Simulation summary

The (Al_La–Va_La) defect complex in A-lanthanum oxide (charge -3, C1 but nearly Cs symmetry, local vibrational mode: the 3rd highest of 4) was studied in r²SCAN (remark: its lab check passed, but had no case like this), where its harmonic wavenumber equals 635 cm-1 and its harmonic wavenumber after ¹⁶O → ¹⁸O isotopic substitution of one oxygen atom 1.81 Å from the defect's aluminum equals 624 cm-1.